First-principles data

Task: estimate the transition-state theory on PBE0-D3(BJ) result for the gas-phase reaction GeH3(NCO) → GeH2 + HNCO (remark: not checked against measurements).
Answer: decadic logarithm of k∞ in s⁻¹ at a temperature of 200 °C -12.9, decadic logarithm of k∞ in s⁻¹ at a temperature of 300 °C -8.2 and decadic logarithm of k∞ in s⁻¹ at a temperature of 400 °C -5.0

Task: estimate the HSE06 on r2SCAN geometries result for an O atom (bonded to 2 In and 1 Zn; 3.00 Å from the defect) at an O vacancy holding one H (charge -1; as H on metal; the missing O was bonded to 1 In and 2 Zn; nearest metals Zn at 1.6 Å, Zn at 1.9 Å, In at 2.0 Å, Zn at 3.0 Å and Zn at 3.1 Å) in amorphous 1:1:2 indium-gallium-zinc oxide (remark: such values missed their lab check; a learned potential made the glass; it may ionize in a larger cell; metals trap two of the electrons, and in HSE06 such forms are almost never as stable as charge +1).
Answer: oxygen-17 quadrupolar coupling C_Q 5.16 MHz

Q: What does B3LYP-D4/C-PCM with no outer waters give for aqueous [Ru(CH4N2O)(H2O)5]³⁺ (octahedral, doublet, ligand bound by 1 carbonyl O; ligand, in any protonation state: urea)?
A: The bond length from Ru to the ligand's carbonyl O is 1.983 Å, the shortest Ru–O(aqua) bond length is 2.045 angstrom and the greatest ruthenium–oxygen bond length to an aqua ligand is 2.088 angstrom.

Task: estimate the DD-r2SCAN result for a nearest-neighbor Li_Zn–V_O pair in monoclinic InGaZnO4 in P2/m (with its cations ordered, on the O site with 3 In + 1 Zn neighbours at a mean 2.12 Å, net spin 0 μB at charge +1 and 1 μB at charge 0, in a metastable form at charge +1) (remark: one charge is never the lowest (negative U)).
Answer: ε(+/0) − E_v 3.45 eV and E_c − ε(+/0) 0.63 eV

Q: What does DD-RSH-CAM give for Si on Be's site in wurtzite BeO in P63mc?
A: The Si–O nearest-neighbour bond length for charge -4 is 1.80 angstrom and the displacement of Si from the lattice site in charge state -4 is 0.49 angstrom.

Q: What does dielectric-dependent range-separated hybrid r2SCAN give for Sb_Ga defect in a free-standing GaTe monolayer (remark: a charge is only barely stable; such values missed their lab check)?
A: The ε(-/2-) − E_v is 2.78 eV, the E_c − ε(-/2-) is 0.06 eV and the CTL (-1/-2) w.r.t. vacuum is -3.31 eV.

Task: estimate the LAK result for fluorine interstitial in an ruthenium(0001)/amorphous HfO2/ruthenium(0001) stack (2.1 Å from the electrode's outer plane at interface 1, 10.5×10¹³ per cm²) (remark: one site in one model; includes a wider rearrangement of the stack; far spins add noise; not checked against measurements).
Answer: E_f at the electrode's E_F (F2 molecule reference) -4.67 eV

Q: What does HSE06-D3//r2SCAN+rVV10 give for Cl2 adsorbed on 4H-SiC(0001), with one OH on each top Si atom (coverage 1.02 per nm², intact) (remark: not checked against measurements; an idealized termination)?
A: The energy of adsorption, negative when adsorption is favorable is -0.24 eV.

Task: estimate the RPBE//rev-vdW-DF2 result for O2* on O-precovered Rh(211), 16.9 O nm⁻² (1.07 nm² cell) (remark: the same calculation in rev-vdW-DF2 missed its lab check on clean surfaces; the surface itself rearranges; the layer rearranges into a higher form than its reference, and a lower one may exist; the layer has a lower arrangement that the search missed; may include a further rebuilding of the surface; the layer is metastable).
Answer: E_ad (negative = bound) 0.05 eV

Q: What does DD-r2SCAN give for a N_i center in low quartz (SiO2) (in its lowest form at each charge) (remark: the supercell may bias an open shell's anisotropy; not checked against measurements)?
A: The lowest principal value of the force dipole tensor at defect charge q = 0 (positive when it dilates the crystal) is 0.1 eV, the middle principal value of the elastic dipole tensor P_ij at q = 0 (positive = expands the crystal) is 3.3 eV and the elastic dipole tensor, max. principal value (q = 0, > 0 for expansion) is 4.5 eV.

Task: estimate the rev-vdW-DF2 result for the reaction Si2* → 2 Si* on Al-terminated θ-CuAl2(001) (remark: this method missed its lab check; an earlier saddle may be higher; no saddle was found on the path).
Answer: maximum energy along the proposed reaction path, relative to the adsorbed reactant 0.18 eV

Q: What does LAK + Landauer transport give for the Σ61 (650)[001] symmetric tilt grain boundary in fcc Cu (remark: the same calculation in r2SCAN missed its lab check; a lower structure may exist; may depend on the cell's size)?
A: The areal resistance is 0.0529 fΩ m², the average electron reflection coefficient is 5.82 % and the G/A (Landauer) is 1.101 ×10¹⁵ S/m².

Q: What does PBE0-D3(BJ)//ωB97X-D3(BJ) give for gaseous Ta(NtBu)Br (name: bromo(tert-butylimido)tantalum) (remark: a ground state's spin is unsure)?
A: The E_el(S = 1) − E_el(S = 0) is 0.01 eV.

Task: estimate the transition-state theory on ωB97M-V//r2SCAN+rVV10 result for the reaction AcOH → C2H3O2* + H* (AcOH = acetic acid) on AlN(0001) with 3/4 ML NH2 and 1/4 ML NH3 on the top-layer Al atoms (1.00 nm² cell, gas at 10 Pa) (remark: r2SCAN+rVV10 missed its lab check on sticking probabilities; the polar slab has an unscreened field; the product can fall back, so it assumes a further step that takes 1 s).
Answer: log10(net TOF / s⁻¹) at 150 °C, without competing reactions -4.9, log10(net TOF / s⁻¹) at 250 °C, without competing reactions -6.4, log10(net TOF / s⁻¹) at 350 °C, without competing reactions -7.5 and log10(net TOF / s⁻¹) at 450 °C, without competing reactions -8.2

Task: estimate the DFT (PBEsol) result for perovskite CaTiO3 with 2 Nb for Ti and 1 Ca vacancy in 8 formula units (lowest arrangement found, stress-free, space group P1, pseudocubic axes a ≤ b ≤ c, single domain at 0 K and fixed strain) (remark: the same calculation in r2SCAN+rVV10 missed its lab check; the cell is polar, so this may be a frozen ferroelectric's response; r2SCAN+rVV10 overestimates undoped CaTiO3's permittivity).
Answer: lowest principal static dielectric constant 73.9, principal static dielectric constant ε_2 (ε_1 ≤ ε_2 ≤ ε_3) 104 and largest principal static dielectric constant 145

Task: estimate the r2SCAN+rVV10 on rescaled rev-vdW-DF2 geometries result for Ga in place of one W atom 1.5 Å below the W(100) surface (remark: the same calculation in rev-vdW-DF2 missed its lab check on pure metals).
Answer: Ga-on-W defect formation energy E_f (chemical potentials: gas-phase GaH3 − 3/2 H2 for Ga, elemental solid for W) -0.65 eV and impurity segregation energy, E(this site) − E(same site type 4.6 Å deep) -0.16 eV

Task: estimate the r2SCAN-D4//ωB97X-D3(BJ) result for the gas-phase dissociation ZrF4(NHMe2) → ZrF3(NHMe2) + F (remark: not checked against measurements).
Answer: BDE(0 K) 6.73 eV

Q: What does ωB97X-D3(BJ) give for gaseous IrF (name: iridium monofluoride)?
A: The internuclear separation R(Ir–F) is 1.865 angstrom.

Task: estimate the a mean-field microkinetic model on optB88-vdW//rev-vdW-DF2 (worse than guessing on published processes) result for thermal atomic layer deposition of iridium on Ir(211) from the CpIr(CO)₂ precursor and O2 co-reactant (doses: 10 Pa for 2 s then 100 Pa for 10 s, with 5 s purges) (remark: this model missed its lab check; every site acts as a step edge in the model; the precursor already loosens a ligand as it lands; the model has no sink for the precursor's carbon, so any that stays limits growth; no sign that the precursor is stable; near this end, the outcome rests on a by-product's vapour pressure, which is very unsure).
Answer: maximum deposition temperature within the ALD window, scanned from 50 to 400 °C 400 °C

Task: estimate the RPBE//rev-vdW-DF2 result for the reaction Ru(PhEt)(chd)* → Ru(PhEt)* + chd* on Ru(0001) precovered with 5.0 H per nm² (1.59 nm² cell, PhEt: ethylbenzene, chd: 1,3-cyclohexadiene) (remark: the search may have missed a lower arrangement of the layer; no saddle, and the path may rise further; the reactant is unbound in this method, so this means little).
Answer: maximum energy along the proposed reaction path, relative to the adsorbed reactant 3.64 eV

Task: estimate the ωB97M-V/SMD//B3LYP-D4 with 12 explicit outer waters result for the [Pt(C2O4)(H2O)2] species in an aqueous medium (square planar, singlet, ligand bound by 2 carboxyl O; ligand, in any protonation state: oxalate).
Answer: Σq_IAO(outer H2O) 0.23 e

Task: estimate the transition-state theory on rev-vdW-DF2 on r2SCAN+rVV10 geometries result for one Ar atom in amorphous Si3N4 (remark: not checked against measurements; a learned potential made the glass; uncertain by an order of magnitude or more; a real film may be far more permeable; in some cells a lower path may be missing, or the gas only turns or shifts at the saddle, or counted from a lower form of the glass).
Answer: log10 of the permeation coefficient in mol/(m·s·Pa) (low-pressure limit, 25 °C, median of 5 cells) -133.2, log10 of the permeation coefficient in mol/(m·s·Pa) (low-pressure limit, 200 °C, median of 5 cells) -89.3, log10 of the permeation coefficient in mol/(m·s·Pa) (low-pressure limit, 400 °C, median of 5 cells) -67.1 and log10 of the permeation coefficient in mol/(m·s·Pa) (low-pressure limit, 900 °C, median of 5 cells) -44.6

Q: What does ωB97X-D3(BJ) give for gaseous TiCl3(OEt)⁻ (doublet, anion of: trichloro(ethoxo)titanium)?
A: The zero-point vibrational energy is 2.009 eV.

Task: estimate the r2SCAN with spin–orbit coupling + Boltzmann transport with a constant mean free path result for orthorhombic CaAu in Cmcm (r2SCAN structure, axes a < c < b) (remark: the same calculation in r2SCAN missed its lab check).
Answer: 1/(e·abs(mean R_H)) at 295 K 21.2 ×10²² cm⁻³ and 295 K Hall mobility per nm of MFP 0.207 cm2/V·s